DFT results

crystal; method; remark; result
SiO₂-GeO₂-La₂O₃ glass (molar ratio 68.7:28.7:2.6); r²SCAN; a learned potential made the glass; static dielectric constant 4.84
Al₂O₃-B₂O₃ glass (33 mol% B₂O₃, balance Al₂O₃); r²SCAN+rVV10; a learned potential made the glass; "density 2.816 g/cm³; Young's modulus 117 GPa; mean coordination of the cations 4.10; mean bond length 1.704 Å; formation energy -2.98 eV/atom"
amorphous La45Si35Al20 oxynitride with 32% N; r²SCAN+rVV10; a learned potential made the glass; "density 4.769 g/cm³; Young's modulus 103 GPa; mean coordination of the cations 5.34; mean bond length 2.209 Å; formation energy -2.77 eV/atom"
SiO₂-La₂O₃ glass (molar ratio 75.8:24.2); r²SCAN; a learned potential made the glass; static dielectric constant 11.9
SiO₂-B₂O₃-P₂O₅-Li₂O glass (molar ratio 71.8:16:6.4:5.8); r²SCAN+rVV10; a learned potential made the glass; "density 2.198 g/cm³; Young's modulus 53.8 GPa; mean coordination of the cations 3.75; mean bond length 1.591 Å; formation energy -2.76 eV/atom"
amorphous Hf58Y36Al6 oxide; r²SCAN with HSE06's shift; a learned potential made the glass; "calculated Tauc gap 5.58 eV; refractive index at 633 nm 2.033"
Ca₀.₃₆Al₀.₃₄Si₀.₃O₀.₈₈N₀.₃₉ glass; r²SCAN; a learned potential made the glass; static dielectric constant 9.81
SnO₂-GeO₂-In₂O₃ glass (molar ratio 62.4:30.1:7.5); r²SCAN with HSE06's shift; a learned potential made the glass; refractive index at 633 nm 2.000
glassy Fe₇₆B₁₉Ta₅; r²SCAN; a learned potential made the glass; "density 8.171 g/cm³; mean coordination 12.3; mean bond length 2.496 Å; formation energy 0.0166 eV/atom"
glassy Fe₄₄B₂₉Co₂₇; r²SCAN; a learned potential made the glass; "density 7.523 g/cm³; mean coordination 12.1; mean bond length 2.395 Å; formation energy -0.0282 eV/atom"
amorphous Al76Ti16Hf8 oxide; r²SCAN+rVV10; a learned potential made the glass; "density 3.972 g/cm³; Young's modulus 148 GPa; mean coordination of the cations 4.94; mean bond length 1.867 Å; formation energy -3.27 eV/atom"
amorphous Zn46In26Ge16Ga12 oxide; r²SCAN; a learned potential made the glass; static dielectric constant 13.9
TiO₂-SiO₂-Al₂O₃ glass (molar ratio 78.9:15.8:5.3); r²SCAN with HSE06's shift; a learned potential made the glass; "calculated Tauc gap 4.11 eV; refractive index at 633 nm 2.182"
HfO₂-Al₂O₃ glass (molar ratio 79.5:20.5); r²SCAN with HSE06's shift; a learned potential made the glass; "calculated Tauc gap 5.65 eV; refractive index at 633 nm 1.982"
SnO₂-Ga₂O₃-SiO₂-Al₂O₃ glass (molar ratio 63.6:11:20.8:4.6); r²SCAN; a learned potential made the glass; static dielectric constant 11.0
In₂O₃-Ga₂O₃-SnO₂-ZnO glass (molar ratio 31.6:18.8:31.6:18); r²SCAN; a learned potential made the glass; static dielectric constant 14.0
Se₄₅Ge₂₆Te₂₁Sn₈ glass; r²SCAN+rVV10; a learned potential made the glass; "density 4.844 g/cm³; Young's modulus 19.4 GPa; mean coordination 2.67; mean bond length 2.539 Å; formation energy -0.149 eV/atom"
Zr₅₁N₄₀Ni₉ glass; r²SCAN; a learned potential made the glass; "density 6.475 g/cm³; mean coordination 9.17; mean bond length 2.709 Å; formation energy -1.28 eV/atom"
Al₂O₃-doped SnO₂ glass (13 mol% Al₂O₃); r²SCAN; a learned potential made the glass; static dielectric constant 14.1
In₂O₃-Al₂O₃ glass (39 mol% Al₂O₃, balance In₂O₃); r²SCAN+rVV10; a learned potential made the glass; "density 5.579 g/cm³; Young's modulus 116 GPa; mean coordination of the cations 5.17; mean bond length 2.037 Å; formation energy -2.34 eV/atom"
glassy Fe₆₄B₂₃Si₁₃; r²SCAN; a learned potential made the glass; "density 6.792 g/cm³; mean coordination 11.8; mean bond length 2.432 Å; formation energy -0.0509 eV/atom"
Zn₀.₈In₀.₂O₁.₁ glass; r²SCAN+rVV10; a learned potential made the glass; "density 5.918 g/cm³; Young's modulus 94.3 GPa; mean coordination of the cations 4.39; mean bond length 2.024 Å; formation energy -1.58 eV/atom"
amorphous Al38Ge35Hf27 oxide; r²SCAN; a learned potential made the glass; static dielectric constant 10.4
amorphous Ge22Se42.9S35.1; a learned potential; -; "density 3.196 g/cm³; number density 31.50 atoms/nm³; mean coordination 2.445"
ZrO₂-Al₂O₃ glass (molar ratio 83:17); r²SCAN+rVV10; a learned potential made the glass; "density 4.943 g/cm³; Young's modulus 134 GPa; mean coordination of the cations 5.96; mean bond length 2.058 Å; formation energy -3.53 eV/atom"
Zn₀.₅₇Sn₀.₄₃O₁.₄₃ glass; r²SCAN+rVV10; a learned potential made the glass; "density 6.214 g/cm³; Young's modulus 115 GPa; mean coordination of the cations 5.01; mean bond length 2.034 Å; formation energy -1.68 eV/atom"
Ta₂O₅-SiO₂ glass (molar ratio 37:63); r²SCAN with HSE06's shift; a learned potential made the glass; "calculated Tauc gap 5.12 eV; refractive index at 633 nm 1.777"
amorphous Hf40La36Zr24 oxynitride with 25% N; r²SCAN with HSE06's shift; a learned potential made the glass; "calculated Tauc gap 3.54 eV; refractive index at 633 nm 2.269"
Se₅₁Ge₃₆P₇S₆ glass; r²SCAN; a learned potential made the glass; static dielectric constant 11.0
Te₅₈As₃₂Si₁₀ glass; r²SCAN with HSE06's shift; "a learned potential made the glass; this method failed a lab check: Tauc gap, between like materials"; calculated Tauc gap 0.886 eV
amorphous Hf78Al12Si10 oxide; r²SCAN+rVV10; a learned potential made the glass; "density 8.303 g/cm³; Young's modulus 152 GPa; mean coordination of the cations 6.06; mean bond length 2.053 Å; formation energy -3.58 eV/atom"
HfO₂-Al₂O₃-TiO₂ glass (molar ratio 79.8:9.3:10.9); r²SCAN; a learned potential made the glass; static dielectric constant 18.0